Q: What does ωB97M-V/SMD//B3LYP-D4 give for the first transition state encountered when liquid water cleaves the Si-O bond of Si(OH)F2-OSi(OH)3 (a cluster representing SiO2) (3 further explicit waters, in pure water, associative path; at this point: Si-O forms)?
A: The Wiberg bond index (WBI) for the Si-O bond to the departing group is 0.73, the intrinsic atomic orbital (IAO) charge on the Si center is 2.02 e, the charge of the departing O atom in the intrinsic atomic orbital basis is -1.02 e and the Wiberg bond order (WBO) of the forming silicon–oxygen bond is 0.23.

Q: What does B2GP-PLYP-D3(BJ)//ωB97X-D3(BJ) give for the gas-phase dissociative ionization e⁻ + Si(iPr)F2 → SiF2⁺ + iPr + 2 e⁻ (remark: not checked against measurements)?
A: The thermochemical threshold E_th(0 K) is 12.13 eV.